Relaxed structures from a DFT study of the reaction Zr(NMe2)4 → Zr(NMe2)3* + NMe2* (dissociative adsorption) on bare TiN(100)

They can include metastable forms and reference structures, such as a clean host or a free molecule. Learned potentials proposed many of the starting structures, and made any amorphous part.

A slab (C8H24N56Ti52Zr), relaxed in r2SCAN+rVV10 with the first 52 atoms held:
141
Lattice="10.77 0 0 0 10.77 0 0 0 25" pbc="T T F"
N 0 0 6
Ti 2.071 0.414 6
N 4.142 0.828 6
Ti 6.213 1.243 6
N 8.285 1.657 6
Ti 10.356 2.071 6
N 1.657 2.485 6
Ti 3.728 2.9 6
N 5.799 3.314 6
Ti 7.87 3.728 6
N 9.941 4.142 6
Ti 1.243 4.557 6
N 3.314 4.971 6
Ti 5.385 5.385 6
N 7.456 5.799 6
Ti 9.527 6.213 6
N 0.828 6.628 6
Ti 2.9 7.042 6
N 4.971 7.456 6
Ti 7.042 7.87 6
N 9.113 8.285 6
Ti 0.414 8.699 6
N 2.485 9.113 6
Ti 4.557 9.527 6
N 6.628 9.941 6
Ti 8.699 10.356 6
Ti 0 0 8.112
N 2.071 0.414 8.112
Ti 4.142 0.828 8.112
N 6.213 1.243 8.112
Ti 8.285 1.657 8.112
N 10.356 2.071 8.112
Ti 1.657 2.485 8.112
N 3.728 2.9 8.112
Ti 5.799 3.314 8.112
N 7.87 3.728 8.112
Ti 9.941 4.142 8.112
N 1.243 4.557 8.112
Ti 3.314 4.971 8.112
N 5.385 5.385 8.112
Ti 7.456 5.799 8.112
N 9.527 6.213 8.112
Ti 0.828 6.628 8.112
N 2.9 7.042 8.112
Ti 4.971 7.456 8.112
N 7.042 7.87 8.112
Ti 9.113 8.285 8.112
N 0.414 8.699 8.112
Ti 2.485 9.113 8.112
N 4.557 9.527 8.112
Ti 6.628 9.941 8.112
N 8.699 10.356 8.112
N 0 -0.001 10.229
Ti 2.074 0.412 10.218
N 4.143 0.832 10.235
Ti 6.213 1.254 10.22
N 8.283 1.664 10.231
Ti 10.349 2.103 10.226
N 1.656 2.492 10.232
Ti 3.722 2.904 10.224
N 5.803 3.32 10.242
N 9.94 4.143 10.244
N 3.313 4.972 10.243
Ti 5.412 5.389 10.235
Ti 2.875 7.032 10.234
N 4.967 7.454 10.237
Ti 7.056 7.846 10.218
N 9.117 8.271 10.247
Ti 0.416 8.662 10.214
N 2.485 9.11 10.232
Ti 4.559 9.529 10.216
N 6.628 9.94 10.232
Ti 8.697 10.353 10.221
Ti 7.884 3.761 10.256
Ti 1.213 4.58 10.253
N 7.463 5.802 10.267
N 0.822 6.623 10.266
Ti 9.533 6.183 10.374
Ti 0.007 0.002 12.206
Ti 4.148 0.828 12.23
Ti 8.27 1.621 12.225
Ti 1.684 2.465 12.225
Ti 5.793 3.311 12.232
Ti 3.321 4.97 12.23
Ti 4.954 7.468 12.221
Ti 9.104 8.338 12.234
Ti 2.494 9.131 12.22
Ti 6.615 9.945 12.218
N 10.367 2.021 12.312
Ti 9.956 4.056 12.348
N 7.032 7.892 12.327
N 0.415 8.717 12.322
N 2.074 0.411 12.393
N 6.208 1.243 12.392
N 3.732 2.9 12.395
N 7.854 3.705 12.382
N 1.266 4.543 12.383
N 5.368 5.391 12.389
Ti 7.414 5.835 12.404
Ti 0.856 6.667 12.403
N 2.912 7.057 12.386
N 4.558 9.533 12.389
N 8.698 10.349 12.407
N 9.528 6.202 12.525
H 9.294 1.642 14.629
H 0.736 2.089 14.624
N 10.046 3.612 14.647
H 8.053 2.912 14.715
H 1.384 3.742 14.719
N 7.444 6.106 14.666
N 0.72 6.912 14.663
Zr 9.627 5.707 14.806
H 6.099 7.749 14.847
H 10.346 8.694 14.849
H 1.313 8.952 14.842
H 6.687 4.146 14.925
H 2.182 5.404 14.927
H 7.797 8.194 14.852
C 9.045 2.63 15.057
C 0.579 3.094 15.057
H 5.528 5.429 15.237
H 2.749 7.037 15.235
C 7.095 7.422 15.191
C 0.526 8.26 15.188
C 6.583 5.143 15.354
C 1.889 6.363 15.354
H 9.013 2.497 16.146
H 0.659 2.978 16.145
H 7.078 7.418 16.288
H 0.544 8.264 16.284
H 6.811 5.087 16.429
H 1.7 6.225 16.429
N 9.631 5.695 16.923
H 9.21 7.771 16.94
H 10.034 3.693 17.424
C 9.379 6.937 17.627
C 9.841 4.653 17.899
H 8.491 6.867 18.277
H 10.225 7.219 18.276
H 8.965 4.526 18.558
H 10.697 4.876 18.558

A slab (C8H24N56Ti52Zr), relaxed in r2SCAN+rVV10 with the first 52 atoms held:
141
Lattice="10.77 0 0 0 10.77 0 0 0 25" pbc="T T F"
N 0 0 6
Ti 2.071 0.414 6
N 4.142 0.828 6
Ti 6.213 1.243 6
N 8.285 1.657 6
Ti 10.356 2.071 6
N 1.657 2.485 6
Ti 3.728 2.9 6
N 5.799 3.314 6
Ti 7.87 3.728 6
N 9.941 4.142 6
Ti 1.243 4.557 6
N 3.314 4.971 6
Ti 5.385 5.385 6
N 7.456 5.799 6
Ti 9.527 6.213 6
N 0.828 6.628 6
Ti 2.9 7.042 6
N 4.971 7.456 6
Ti 7.042 7.87 6
N 9.113 8.285 6
Ti 0.414 8.699 6
N 2.485 9.113 6
Ti 4.557 9.527 6
N 6.628 9.941 6
Ti 8.699 10.356 6
Ti 0 0 8.112
N 2.071 0.414 8.112
Ti 4.142 0.828 8.112
N 6.213 1.243 8.112
Ti 8.285 1.657 8.112
N 10.356 2.071 8.112
Ti 1.657 2.485 8.112
N 3.728 2.9 8.112
Ti 5.799 3.314 8.112
N 7.87 3.728 8.112
Ti 9.941 4.142 8.112
N 1.243 4.557 8.112
Ti 3.314 4.971 8.112
N 5.385 5.385 8.112
Ti 7.456 5.799 8.112
N 9.527 6.213 8.112
Ti 0.828 6.628 8.112
N 2.9 7.042 8.112
Ti 4.971 7.456 8.112
N 7.042 7.87 8.112
Ti 9.113 8.285 8.112
N 0.414 8.699 8.112
Ti 2.485 9.113 8.112
N 4.557 9.527 8.112
Ti 6.628 9.941 8.112
N 8.699 10.356 8.112
Ti 2.074 0.411 10.217
N 4.143 0.832 10.234
Ti 6.214 1.254 10.22
N 8.282 1.663 10.229
Ti 10.348 2.102 10.223
N 1.656 2.491 10.233
Ti 3.723 2.904 10.222
N 5.804 3.321 10.241
N 9.94 4.143 10.244
N 3.313 4.971 10.243
Ti 5.414 5.39 10.236
Ti 2.874 7.032 10.234
N 4.968 7.454 10.238
Ti 7.057 7.846 10.218
N 9.117 8.271 10.247
Ti 0.415 8.661 10.214
N 2.484 9.109 10.231
Ti 4.558 9.53 10.217
N 6.628 9.94 10.232
Ti 8.697 10.352 10.221
N -0.001 10.768 10.228
Ti 7.885 3.762 10.254
Ti 1.213 4.579 10.254
N 7.464 5.803 10.27
N 0.822 6.622 10.267
Ti 9.533 6.184 10.385
Ti 0.008 0.003 12.205
Ti 4.148 0.829 12.23
Ti 8.268 1.621 12.225
Ti 1.685 2.466 12.224
Ti 5.794 3.313 12.23
Ti 3.319 4.97 12.23
Ti 4.956 7.466 12.22
Ti 9.101 8.341 12.236
Ti 2.493 9.131 12.22
Ti 6.614 9.945 12.218
N 10.369 2.021 12.313
Ti 9.955 4.045 12.345
N 7.029 7.894 12.332
N 0.414 8.716 12.317
N 2.074 0.411 12.393
N 6.207 1.244 12.391
N 3.733 2.9 12.394
N 7.853 3.707 12.376
N 1.266 4.54 12.389
N 5.37 5.392 12.382
Ti 7.43 5.838 12.412
Ti 0.847 6.662 12.404
N 2.912 7.056 12.38
N 4.556 9.533 12.389
N 8.698 10.35 12.405
N 9.532 6.204 12.547
H 9.13 1.698 14.525
N 9.989 3.625 14.612
N 7.48 6.145 14.71
N 0.762 6.93 14.704
H 0.654 2.083 14.761
H 7.963 3.027 14.766
H 1.324 3.724 14.77
Zr 9.656 5.736 14.811
H 10.533 8.799 14.804
H 1.518 8.922 14.762
H 2.183 5.37 14.879
H 6.49 8.029 14.902
H 8.237 8.127 14.855
C 8.961 2.674 15.022
H 5.426 5.756 15.007
C 0.492 3.115 15.118
H 6.45 4.329 15.058
H 2.838 6.987 15.085
C 7.403 7.508 15.227
C 0.68 8.317 15.154
C 6.404 5.383 15.341
C 1.969 6.351 15.305
H 9.005 2.467 16.098
H 0.509 3.091 16.216
H 0.719 8.399 16.245
H 7.447 7.518 16.325
H 6.435 5.453 16.435
H 1.891 6.241 16.393
H 8.206 4.281 16.89
N 9.731 5.749 16.936
H 0.416 7.147 17.548
C 8.816 4.84 17.599
C 10.46 6.454 17.962
H 9.354 4.104 18.221
H 8.123 5.373 18.271
H 0.237 5.758 18.62
H 9.786 7.032 18.616

A slab (C8H24N56Ti52Zr), relaxed in r2SCAN+rVV10 with the first 52 atoms held:
141
Lattice="10.77 0 0 0 10.77 0 0 0 25" pbc="T T F"
N 0 0 6
Ti 2.071 0.414 6
N 4.142 0.828 6
Ti 6.213 1.243 6
N 8.285 1.657 6
Ti 10.356 2.071 6
N 1.657 2.485 6
Ti 3.728 2.9 6
N 5.799 3.314 6
Ti 7.87 3.728 6
N 9.941 4.142 6
Ti 1.243 4.557 6
N 3.314 4.971 6
Ti 5.385 5.385 6
N 7.456 5.799 6
Ti 9.527 6.213 6
N 0.828 6.628 6
Ti 2.9 7.042 6
N 4.971 7.456 6
Ti 7.042 7.87 6
N 9.113 8.285 6
Ti 0.414 8.699 6
N 2.485 9.113 6
Ti 4.557 9.527 6
N 6.628 9.941 6
Ti 8.699 10.356 6
Ti 0 0 8.112
N 2.071 0.414 8.112
Ti 4.142 0.828 8.112
N 6.213 1.243 8.112
Ti 8.285 1.657 8.112
N 10.356 2.071 8.112
Ti 1.657 2.485 8.112
N 3.728 2.9 8.112
Ti 5.799 3.314 8.112
N 7.87 3.728 8.112
Ti 9.941 4.142 8.112
N 1.243 4.557 8.112
Ti 3.314 4.971 8.112
N 5.385 5.385 8.112
Ti 7.456 5.799 8.112
N 9.527 6.213 8.112
Ti 0.828 6.628 8.112
N 2.9 7.042 8.112
Ti 4.971 7.456 8.112
N 7.042 7.87 8.112
Ti 9.113 8.285 8.112
N 0.414 8.699 8.112
Ti 2.485 9.113 8.112
N 4.557 9.527 8.112
Ti 6.628 9.941 8.112
N 8.699 10.356 8.112
N 10.766 0.013 10.247
Ti 2.056 0.439 10.218
N 4.145 0.831 10.236
Ti 6.239 1.251 10.237
Ti 3.701 2.895 10.236
N 5.801 3.312 10.244
Ti 7.9 3.705 10.249
N 9.943 4.142 10.244
N 3.31 4.965 10.242
Ti 5.39 5.38 10.223
N 7.456 5.793 10.23
Ti 9.532 6.182 10.223
N 0.83 6.621 10.232
Ti 2.9 7.03 10.22
N 4.97 7.453 10.234
Ti 7.038 7.872 10.218
N 9.113 8.286 10.229
Ti 0.414 8.702 10.22
N 2.484 9.115 10.23
Ti 4.554 9.526 10.216
N 6.628 9.945 10.233
Ti 8.698 10.393 10.214
N 8.292 1.661 10.269
N 1.651 2.483 10.267
Ti 1.228 4.524 10.257
Ti 10.352 2.101 10.383
Ti 4.155 0.816 12.222
Ti 5.796 3.312 12.229
Ti 3.32 4.975 12.233
Ti 7.427 5.818 12.225
Ti 0.844 6.662 12.223
Ti 4.965 7.457 12.23
Ti 9.105 8.28 12.207
Ti 2.498 9.108 12.215
Ti 6.617 9.926 12.22
Ti 0.008 10.713 12.236
N 2.079 0.393 12.32
Ti 9.919 4.235 12.346
N 9.516 6.263 12.314
N 8.697 10.335 12.325
N 6.204 1.229 12.382
Ti 8.275 1.62 12.411
Ti 1.69 2.456 12.398
N 3.745 2.893 12.384
N 7.847 3.74 12.378
N 1.258 4.581 12.385
N 5.38 5.383 12.395
N 2.904 7.042 12.391
N 7.037 7.874 12.393
N 0.414 8.703 12.405
N 4.554 9.522 12.39
N 10.362 2.083 12.541
H 8.196 5.995 14.53
N 9.817 4.64 14.61
H 0.961 5.539 14.649
H 3.353 0.79 14.708
N 8.467 1.338 14.699
N 1.736 2.174 14.717
H 1.749 0.055 14.801
Zr 10.317 2.553 14.81
H 7.734 4.298 14.821
H 10.372 6.665 14.813
H 8.407 9.977 14.852
H 10.02 10.659 14.855
H 6.447 0.827 15.047
H 3.589 3.132 15.04
H 2.211 4.222 14.972
C 8.485 5.053 15.042
C 2.337 0.913 15.132
H 6.776 2.552 15.075
C 10.742 5.665 15.09
C 8.986 0.072 15.207
C 2.534 3.244 15.327
C 7.187 1.58 15.358
H 8.461 5.287 16.113
H 2.462 0.856 16.219
H 0.074 5.638 16.184
H 9.011 0.065 16.305
H 2.474 3.237 16.423
H 7.27 1.539 16.451
N 10.331 2.545 16.936
H 8.385 3.377 16.978
H 1.397 1.656 17.452
C 9.177 3.053 17.652
C 0.503 2.059 17.916
H 8.742 2.29 18.319
H 9.441 3.913 18.29
H 0.065 1.263 18.541
H 0.818 2.858 18.609

A slab (C8H24N56Ti52Zr), relaxed in r2SCAN+rVV10 with the first 52 atoms held:
141
Lattice="10.77 0 0 0 10.77 0 0 0 25" pbc="T T F"
N 0 0 6
Ti 2.071 0.414 6
N 4.142 0.828 6
Ti 6.214 1.243 6
N 8.285 1.657 6
Ti 10.356 2.071 6
N 1.657 2.485 6
Ti 3.728 2.9 6
N 5.799 3.314 6
Ti 7.87 3.728 6
N 9.942 4.142 6
Ti 1.243 4.557 6
N 3.314 4.971 6
Ti 5.385 5.385 6
N 7.456 5.799 6
Ti 9.527 6.214 6
N 0.828 6.628 6
Ti 2.9 7.042 6
N 4.971 7.456 6
Ti 7.042 7.87 6
N 9.113 8.285 6
Ti 0.414 8.699 6
N 2.485 9.113 6
Ti 4.557 9.527 6
N 6.628 9.942 6
Ti 8.699 10.356 6
Ti 0 0 8.112
N 2.071 0.414 8.112
Ti 4.142 0.828 8.112
N 6.214 1.243 8.112
Ti 8.285 1.657 8.112
N 10.356 2.071 8.112
Ti 1.657 2.485 8.112
N 3.728 2.9 8.112
Ti 5.799 3.314 8.112
N 7.87 3.728 8.112
Ti 9.942 4.142 8.112
N 1.243 4.557 8.112
Ti 3.314 4.971 8.112
N 5.385 5.385 8.112
Ti 7.456 5.799 8.112
N 9.527 6.214 8.112
Ti 0.828 6.628 8.112
N 2.9 7.042 8.112
Ti 4.971 7.456 8.112
N 7.042 7.87 8.112
Ti 9.113 8.285 8.112
N 0.414 8.699 8.112
Ti 2.485 9.113 8.112
N 4.557 9.527 8.112
Ti 6.628 9.942 8.112
N 8.699 10.356 8.112
N 10.767 0.002 10.235
Ti 2.07 0.416 10.215
N 4.144 0.825 10.236
Ti 6.21 1.27 10.235
N 8.279 1.66 10.241
Ti 10.344 2.072 10.221
N 1.659 2.486 10.231
Ti 3.753 2.914 10.218
N 9.935 4.141 10.231
Ti 1.245 4.555 10.22
N 3.327 4.975 10.247
N 7.456 5.797 10.244
Ti 9.495 6.208 10.226
N 0.83 6.628 10.229
Ti 2.938 7.044 10.214
N 9.106 8.284 10.232
Ti 0.415 8.703 10.218
N 2.489 9.113 10.233
Ti 4.566 9.503 10.235
N 6.627 9.94 10.243
Ti 8.694 10.35 10.223
N 5.797 3.32 10.265
Ti 7.838 3.742 10.256
N 4.976 7.449 10.266
Ti 7.019 7.841 10.251
Ti 5.416 5.389 10.373
Ti 0.001 0.006 12.23
Ti 4.13 0.813 12.222
Ti 8.289 1.651 12.233
Ti 1.653 2.473 12.217
Ti 9.978 4.128 12.224
Ti 3.261 4.964 12.235
Ti 0.826 6.637 12.206
Ti 9.132 8.313 12.225
Ti 2.469 9.123 12.22
Ti 6.628 9.948 12.229
N 3.706 2.89 12.325
Ti 7.542 5.814 12.348
N 9.577 6.226 12.313
N 2.881 7.044 12.324
N 2.065 0.416 12.388
N 6.208 1.225 12.387
N 10.356 2.066 12.392
Ti 5.766 3.268 12.4
N 7.894 3.712 12.382
N 1.249 4.558 12.406
Ti 4.933 7.481 12.404
N 7.055 7.894 12.381
N 0.418 8.704 12.393
N 4.542 9.539 12.386
N 8.698 10.36 12.394
N 5.397 5.382 12.526
H 8.879 3.979 14.63
N 7.986 5.895 14.648
H 9.362 7.497 14.582
N 5.497 3.266 14.666
H 10.019 5.34 14.698
N 4.695 7.314 14.659
H 4.043 1.72 14.817
H 3.383 3.354 14.836
Zr 5.893 5.452 14.802
H 2.589 7.61 14.843
H 7.662 7.98 14.797
H 7.533 2.758 14.945
H 3.09 5.932 14.862
H 6.036 8.925 14.944
C 9.043 4.97 15.052
C 8.402 7.232 15.068
H 6.407 1.424 15.155
C 4.231 2.75 15.172
C 3.39 6.941 15.194
C 6.55 2.499 15.338
H 4.357 9.303 15.287
C 5.12 8.516 15.374
H 9.113 4.868 16.143
H 8.587 7.291 16.147
H 4.23 2.711 16.268
H 3.392 6.954 16.291
H 6.551 2.673 16.423
H 5.294 8.316 16.442
N 5.888 5.418 16.921
H 3.861 4.807 16.954
H 7.86 5.964 17.412
C 4.688 5.029 17.633
C 6.923 5.688 17.891
H 4.852 4.13 18.251
H 4.341 5.822 18.318
H 7.124 4.81 18.528
H 6.644 6.509 18.573

A slab (C8H24N56Ti52Zr), relaxed in r2SCAN+rVV10 with the first 52 atoms held:
141
Lattice="10.77 0 0 0 10.77 0 0 0 25" pbc="T T F"
N 0 0 6
Ti 2.071 0.414 6
N 4.142 0.828 6
Ti 6.213 1.243 6
N 8.285 1.657 6
Ti 10.356 2.071 6
N 1.657 2.485 6
Ti 3.728 2.9 6
N 5.799 3.314 6
Ti 7.87 3.728 6
N 9.941 4.142 6
Ti 1.243 4.557 6
N 3.314 4.971 6
Ti 5.385 5.385 6
N 7.456 5.799 6
Ti 9.527 6.213 6
N 0.828 6.628 6
Ti 2.9 7.042 6
N 4.971 7.456 6
Ti 7.042 7.87 6
N 9.113 8.285 6
Ti 0.414 8.699 6
N 2.485 9.113 6
Ti 4.557 9.527 6
N 6.628 9.941 6
Ti 8.699 10.356 6
Ti 0 0 8.112
N 2.071 0.414 8.112
Ti 4.142 0.828 8.112
N 6.213 1.243 8.112
Ti 8.285 1.657 8.112
N 10.356 2.071 8.112
Ti 1.657 2.485 8.112
N 3.728 2.9 8.112
Ti 5.799 3.314 8.112
N 7.87 3.728 8.112
Ti 9.941 4.142 8.112
N 1.243 4.557 8.112
Ti 3.314 4.971 8.112
N 5.385 5.385 8.112
Ti 7.456 5.799 8.112
N 9.527 6.213 8.112
Ti 0.828 6.628 8.112
N 2.9 7.042 8.112
Ti 4.971 7.456 8.112
N 7.042 7.87 8.112
Ti 9.113 8.285 8.112
N 0.414 8.699 8.112
Ti 2.485 9.113 8.112
N 4.557 9.527 8.112
Ti 6.628 9.941 8.112
N 8.699 10.356 8.112
Ti 2.039 0.408 10.218
N 4.142 0.828 10.234
Ti 6.242 1.248 10.228
Ti 3.722 2.902 10.215
N 5.799 3.319 10.231
Ti 7.884 3.717 10.231
Ti 1.232 4.578 10.214
N 3.313 4.974 10.235
Ti 5.384 5.396 10.217
N 7.467 5.804 10.24
Ti 9.566 6.224 10.224
Ti 2.863 7.037 10.225
N 4.965 7.459 10.236
Ti 7.051 7.878 10.223
N 9.115 8.292 10.24
Ti 0.416 8.69 10.234
N 2.485 9.114 10.231
Ti 4.555 9.524 10.218
N 6.635 9.944 10.235
N 0 10.761 10.245
N 8.286 1.661 10.251
N 1.648 2.488 10.261
N 9.946 4.136 10.266
N 0.829 6.63 10.26
Ti 8.722 10.382 10.251
Ti 10.345 2.053 10.382
Ti 4.153 0.823 12.218
Ti 5.774 3.338 12.217
Ti 3.314 4.988 12.225
Ti 7.44 5.806 12.223
Ti 4.986 7.46 12.225
Ti 9.113 8.275 12.23
Ti 2.502 9.113 12.221
Ti 6.617 9.927 12.224
N 2.096 0.417 12.344
Ti 1.734 2.506 12.258
Ti 9.955 4.204 12.27
N 1.264 4.556 12.337
N 0.426 8.687 12.316
N 6.179 1.245 12.361
Ti 8.187 1.675 12.356
N 3.731 2.91 12.398
N 7.855 3.753 12.362
N 5.386 5.396 12.391
N 9.532 6.217 12.388
N 2.909 7.047 12.368
N 7.043 7.873 12.395
N 4.559 9.529 12.392
N 8.684 10.35 12.38
Ti 0.033 10.729 12.366
N 10.352 2.064 12.474
Ti 0.851 6.641 12.607
Zr 10.241 1.895 14.606
N 0.893 6.598 14.585
N 0.137 10.596 14.583
N 8.086 1.741 14.696
H 9.026 9.649 14.74
H 2.152 0.418 14.848
H 2.87 7.271 14.817
H 1.888 9.43 14.816
H 7.28 10.573 14.809
H 6.995 3.57 14.922
H 9.658 6.042 14.862
H 10.435 8.579 14.935
H 6.11 1.1 15.072
H 8.714 3.742 15.095
C 1.47 10.395 15.149
C 10.028 9.574 15.16
C 7.146 0.788 15.261
C 7.877 3.046 15.319
H 2.495 3.469 15.3
C 10.596 6.087 15.419
C 2.06 6.835 15.404
H 0.048 5.074 15.796
H 2.44 5.907 15.86
N 0.743 2.623 16.046
H 1.832 7.518 16.24
H 1.433 10.356 16.248
H 7.276 0.679 16.349
C 2.064 3.151 16.253
H 10.436 6.729 16.302
H 9.956 9.669 16.255
H 7.774 2.969 16.411
H 2.733 2.395 16.697
H 2.061 4.018 16.931
H 9.895 1.744 17.086
C 0.086 2.264 17.283
H 0.685 1.57 17.892
H 10.605 3.136 17.907

A slab (C8H24N56Ti52Zr), relaxed in r2SCAN+rVV10 with the first 52 atoms held:
141
Lattice="10.77 0 0 0 10.77 0 0 0 25" pbc="T T F"
N 0 0 6
Ti 2.071 0.414 6
N 4.142 0.828 6
Ti 6.213 1.243 6
N 8.285 1.657 6
Ti 10.356 2.071 6
N 1.657 2.485 6
Ti 3.728 2.9 6
N 5.799 3.314 6
Ti 7.87 3.728 6
N 9.941 4.142 6
Ti 1.243 4.557 6
N 3.314 4.971 6
Ti 5.385 5.385 6
N 7.456 5.799 6
Ti 9.527 6.213 6
N 0.828 6.628 6
Ti 2.9 7.042 6
N 4.971 7.456 6
Ti 7.042 7.87 6
N 9.113 8.285 6
Ti 0.414 8.699 6
N 2.485 9.113 6
Ti 4.557 9.527 6
N 6.628 9.941 6
Ti 8.699 10.356 6
Ti 0 0 8.112
N 2.071 0.414 8.112
Ti 4.142 0.828 8.112
N 6.213 1.243 8.112
Ti 8.285 1.657 8.112
N 10.356 2.071 8.112
Ti 1.657 2.485 8.112
N 3.728 2.9 8.112
Ti 5.799 3.314 8.112
N 7.87 3.728 8.112
Ti 9.941 4.142 8.112
N 1.243 4.557 8.112
Ti 3.314 4.971 8.112
N 5.385 5.385 8.112
Ti 7.456 5.799 8.112
N 9.527 6.213 8.112
Ti 0.828 6.628 8.112
N 2.9 7.042 8.112
Ti 4.971 7.456 8.112
N 7.042 7.87 8.112
Ti 9.113 8.285 8.112
N 0.414 8.699 8.112
Ti 2.485 9.113 8.112
N 4.557 9.527 8.112
Ti 6.628 9.941 8.112
N 8.699 10.356 8.112
Ti 2.093 0.425 10.214
Ti 6.204 1.241 10.234
N 8.276 1.657 10.245
Ti 3.739 2.861 10.224
N 5.807 3.313 10.24
Ti 1.232 4.543 10.231
N 3.318 4.96 10.24
Ti 5.393 5.376 10.223
N 7.459 5.792 10.235
Ti 9.532 6.185 10.228
N 0.833 6.628 10.232
Ti 2.911 7.043 10.216
N 4.973 7.462 10.236
Ti 7.038 7.873 10.218
N 9.113 8.285 10.234
Ti 0.416 8.705 10.215
N 2.488 9.114 10.234
Ti 4.552 9.565 10.225
N 6.629 9.942 10.231
Ti 8.693 10.389 10.218
N 0.002 0.009 10.262
N 4.144 0.828 10.259
N 1.651 2.482 10.266
Ti 7.896 3.705 10.251
N 9.946 4.141 10.251
Ti 10.339 2.083 10.383
Ti 5.789 3.314 12.231
Ti 3.32 4.987 12.223
Ti 7.442 5.811 12.224
Ti 0.852 6.653 12.217
Ti 4.975 7.442 12.225
Ti 9.109 8.275 12.218
Ti 2.503 9.112 12.225
Ti 6.628 9.925 12.221
N 2.073 0.392 12.335
N 6.202 1.231 12.316
Ti 1.717 2.471 12.271
N 8.702 10.331 12.345
Ti 0.021 10.694 12.259
Ti 8.245 1.625 12.368
N 3.731 2.894 12.388
N 7.865 3.744 12.38
Ti 9.96 4.24 12.356
N 1.268 4.572 12.362
N 5.388 5.384 12.395
N 9.53 6.248 12.361
N 2.911 7.041 12.392
N 7.043 7.868 12.392
N 0.425 8.696 12.399
N 4.562 9.518 12.368
N 10.35 2.076 12.474
Ti 4.156 0.804 12.607
N 4.112 0.757 14.584
N 8.112 1.526 14.581
Zr 10.185 2.188 14.609
H 7.169 3.409 14.74
N 10.028 4.341 14.698
H 8.092 5.153 14.809
H 4.789 9.552 14.818
H 6.944 10.545 14.812
H 6.095 2.001 14.929
H 3.536 2.756 14.854
H 1.091 5.427 14.924
H 8.702 10.28 14.852
C 7.908 0.193 15.149
H 1.256 3.708 15.103
H 9.392 6.318 15.074
C 7.09 2.406 15.157
C 0.563 4.548 15.323
C 9.076 5.283 15.263
H 1 9.959 15.323
C 3.602 1.824 15.419
C 4.35 10.361 15.404
H 2.598 1.593 15.814
H 3.421 9.979 15.858
N 0.126 0.927 16.067
H 7.865 0.232 16.247
H 5.031 10.59 16.242
H 4.257 2 16.29
H 7.182 2.474 16.253
C 0.664 10.38 16.275
H 0.484 4.653 16.414
H 8.965 5.153 16.35
H 10.68 9.7 16.703
H 1.523 10.388 16.963
H 9.978 2.532 17.089
C 10.5 1.575 17.297
H 9.794 0.969 17.886
H 0.583 1.829 17.945

A slab (C8H24N56Ti52Zr), relaxed in r2SCAN+rVV10 with the first 52 atoms held:
141
Lattice="10.77 0 0 0 10.77 0 0 0 25" pbc="T T F"
N 0 0 6
Ti 2.071 0.414 6
N 4.142 0.828 6
Ti 6.213 1.243 6
N 8.285 1.657 6
Ti 10.356 2.071 6
N 1.657 2.485 6
Ti 3.728 2.9 6
N 5.799 3.314 6
Ti 7.87 3.728 6
N 9.941 4.142 6
Ti 1.243 4.557 6
N 3.314 4.971 6
Ti 5.385 5.385 6
N 7.456 5.799 6
Ti 9.527 6.213 6
N 0.828 6.628 6
Ti 2.9 7.042 6
N 4.971 7.456 6
Ti 7.042 7.87 6
N 9.113 8.285 6
Ti 0.414 8.699 6
N 2.485 9.113 6
Ti 4.557 9.527 6
N 6.628 9.941 6
Ti 8.699 10.356 6
Ti 0 0 8.112
N 2.071 0.414 8.112
Ti 4.142 0.828 8.112
N 6.213 1.243 8.112
Ti 8.285 1.657 8.112
N 10.356 2.071 8.112
Ti 1.657 2.485 8.112
N 3.728 2.9 8.112
Ti 5.799 3.314 8.112
N 7.87 3.728 8.112
Ti 9.941 4.142 8.112
N 1.243 4.557 8.112
Ti 3.314 4.971 8.112
N 5.385 5.385 8.112
Ti 7.456 5.799 8.112
N 9.527 6.213 8.112
Ti 0.828 6.628 8.112
N 2.9 7.042 8.112
Ti 4.971 7.456 8.112
N 7.042 7.87 8.112
Ti 9.113 8.285 8.112
N 0.414 8.699 8.112
Ti 2.485 9.113 8.112
N 4.557 9.527 8.112
Ti 6.628 9.941 8.112
N 8.699 10.356 8.112
N 10.767 0.007 10.237
Ti 2.071 0.418 10.219
N 4.143 0.828 10.232
Ti 6.209 1.28 10.222
N 8.283 1.657 10.241
Ti 10.341 2.1 10.233
N 1.657 2.487 10.238
Ti 3.751 2.903 10.213
Ti 7.862 3.745 10.239
Ti 1.221 4.553 10.231
N 3.31 4.969 10.233
Ti 5.392 5.35 10.214
N 7.458 5.799 10.244
N 0.823 6.624 10.243
Ti 2.899 7.041 10.224
N 4.976 7.451 10.243
Ti 7.072 7.855 10.245
Ti 0.39 8.688 10.22
N 2.485 9.115 10.231
Ti 4.567 9.533 10.216
N 6.63 9.944 10.24
Ti 8.699 10.33 10.231
N 5.799 3.311 10.26
N 9.931 4.147 10.262
Ti 9.513 6.21 10.338
N 9.115 8.28 10.253
Ti 0.013 0.02 12.224
Ti 4.134 0.816 12.222
Ti 8.281 1.655 12.228
Ti 1.655 2.477 12.228
Ti 3.318 4.956 12.223
Ti 0.904 6.642 12.23
Ti 4.943 7.479 12.233
Ti 2.49 9.127 12.22
Ti 6.623 9.927 12.229
N 6.212 1.228 12.344
N 3.702 2.888 12.322
Ti 7.344 5.768 12.288
N 0.439 8.709 12.338
N 2.076 0.414 12.389
N 10.363 2.06 12.388
N 7.851 3.707 12.354
Ti 9.974 4.105 12.387
N 1.253 4.557 12.367
N 5.356 5.373 12.375
N 2.902 7.046 12.402
N 7.019 7.879 12.392
Ti 9.144 8.353 12.381
N 4.558 9.53 12.388
N 8.7 10.376 12.376
N 9.522 6.223 12.461
Ti 5.774 3.263 12.575
N 5.554 3.078 14.533
Zr 8.929 6.134 14.58
N 9.31 8.32 14.628
N 9.97 4.185 14.68
H 4.258 4.723 14.712
H 7.302 8.923 14.848
H 6.774 1.399 14.876
H 9.231 2.203 14.895
H 7.99 3.479 14.943
H 1.23 4.701 14.937
H 0.616 7.974 14.874
H 0.906 2.96 15
H 5.519 6.829 14.997
H 0.154 9.671 14.984
H 3.519 3.149 15.119
H 8.498 10.217 15.095
C 9.013 3.229 15.243
C 4.45 3.747 15.173
C 10.595 8.644 15.231
H 5.084 1.167 15.339
C 5.908 1.909 15.301
C 0.508 3.955 15.275
C 8.288 9.15 15.261
N 7.317 6.246 15.854
C 5.973 6.724 15.988
H 4.652 3.934 16.239
H 6.142 2.17 16.345
H 9.061 3.208 16.341
H 10.55 8.571 16.328
H 8.241 8.979 16.347
H 0.459 3.981 16.374
H 5.931 7.706 16.49
H 5.341 6.039 16.571
H 9.007 5.704 17.004
C 7.934 5.963 17.132
H 7.478 5.102 17.646
H 7.912 6.822 17.822
